Simulation summary

5-atom Ru cluster on θ-TaN(0001) terminated by one monolayer of NH in the next N positions, most favorable adsorption geometry found, cluster unreacted with the surface | DFT-PBEsol (remark: the same calculation in r2SCAN+rVV10 missed its lab check; rests on an intact structure that is metastable against reacting with the surface; an idealized termination) | energy per atom relative to the bulk metal 2.87 eV | binding energy per atom against free atoms (positive if bound) 4.89 eV
a 6-atom Ru cluster on hydroxylated monoclinic HfO2(-111), with 2.3 terminal OH and 2.3 bridging OH per nm², lowest form found, unreacted with the surface | rev-vdW-DF2 (remark: the same calculation in r2SCAN+rVV10 missed its lab check; rests on an intact structure that is metastable against reacting with the surface) | energy per atom relative to the bulk metal 2.42 eV | binding energy per atom against free atoms (positive if bound) 4.74 eV | energy to split into adsorbed clusters of 4 and 2 atoms 4.53 eV | energy to split into adsorbed clusters of 3 and 3 atoms 5.79 eV
a 3-atom W cluster on bare IrO2(110), lowest form found, unreacted with the surface | DFT-PBEsol (remark: the same calculation in r2SCAN+rVV10 missed its lab check; may include a change of the surface itself; rests on an intact structure that is metastable against reacting with the surface; the thin slab distorts) | energy per atom relative to the bulk metal 1.45 eV | binding energy per atom against free atoms (positive if bound) 7.69 eV
cluster of 3 Pd atoms on the bare NiAl(110) surface, most favorable adsorption geometry found, cluster unreacted with the surface | RPBE (remark: the same calculation in r2SCAN+rVV10 missed its lab check; this method wrongly makes the bulk metal magnetic) | energy per atom relative to the bulk metal -0.15 eV
a 6-atom Zn cluster on bare β-Si3N4(0001), lowest form found, unreacted with the surface | r2SCAN+rVV10 (remark: this method missed its lab check; the surface is metastable, as it has a lower form; the flat form isn't level) | energy per atom relative to the bulk metal -0.34 eV | binding energy per atom against free atoms (positive if bound) 2.03 eV | energy to split into adsorbed clusters of 4 and 2 atoms 0.29 eV | energy to split into adsorbed clusters of 3 and 3 atoms -1.82 eV
cluster of 3 niobium atoms on the otherwise adsorbate-free (110) face of rutile TiO$_2$, most favorable adsorption geometry found, cluster unreacted with the surface | DFT-PBEsol (remark: the same calculation in r2SCAN+rVV10 missed its lab check; rests on an intact structure that is metastable against reacting with the surface; depends on the slab's thickness) | energy per atom relative to the bulk metal 1.72 eV
cluster of 4 Pd atoms on the bare TiC(100) surface, most favorable adsorption geometry found, cluster unreacted with the surface | r2SCAN+rVV10 (remark: this method missed its lab check; this method wrongly makes the bulk metal magnetic) | energy per atom relative to the bulk metal 0.52 eV
a 5-atom Ru cluster on α-cristobalite SiO2(101) with 4.9 Cl per nm², lowest form found, unreacted with the surface | r2SCAN+rVV10 (remark: this method missed its lab check; rests on an intact structure that is metastable against reacting with the surface; the heaped form may be barely stable, or a saddle) | energy per atom relative to the bulk metal 3.43 eV | binding energy per atom against free atoms (positive if bound) 3.24 eV | energy to split into adsorbed clusters of 3 and 2 atoms 4.96 eV
a 5-atom Pd cluster on monolayer MoSe2, lowest form found, unreacted with the surface | r2SCAN+rVV10 (remark: this method missed its lab check; this method wrongly makes the bulk metal magnetic) | energy per atom relative to the bulk metal 1.64 eV
3-atom Fe nucleus on a substrate-free MoS$_2$ monolayer with one S vacancy for every 16 top S sites, most favorable adsorption geometry found, cluster unreacted with the surface | rev-vdW-DF2 (remark: the same calculation in r2SCAN+rVV10 missed its lab check; rests on an intact structure that is metastable against reacting with the surface) | energy per atom relative to the bulk metal 1.50 eV | binding energy per atom against free atoms (positive if bound) 3.54 eV
cluster of 6 Pd atoms on the bare ZrN(100) surface, most favorable adsorption geometry found, cluster unreacted with the surface | RPBE (remark: the same calculation in r2SCAN+rVV10 missed its lab check; the program warned about an electronic state; this method wrongly makes the bulk metal magnetic) | energy per atom relative to the bulk metal 0.29 eV
a 2-atom Pd cluster on bare InP(110), lowest form found, including any reaction with the surface | rev-vdW-DF2 (remark: the same calculation in r2SCAN+rVV10 missed its lab check; an atom lies within the surface; it reacts with the surface, and a lower structure may well be missing) | energy per atom relative to the bulk metal 0.35 eV | binding energy per atom against free atoms (positive if bound) 3.68 eV
a 4-atom Ru cluster on monolayer MoTe2, lowest form found, unreacted with the surface | r2SCAN+rVV10 (remark: this method missed its lab check; rests on an intact structure that is metastable against reacting with the surface) | energy per atom relative to the bulk metal 2.89 eV | binding energy per atom against free atoms (positive if bound) 3.78 eV | energy to split into adsorbed clusters of 2 and 2 atoms 3.43 eV
a 3-atom Rh cluster on Si(111), with one H on each top Si atom, lowest form found, including any reaction with the surface | DFT-PBEsol (remark: the same calculation in r2SCAN+rVV10 missed its lab check; an atom lies within the surface; the lowest form lies wholly beneath the top layer; it reacts with the surface, and a lower structure may well be missing) | energy per atom relative to the bulk metal 0.20 eV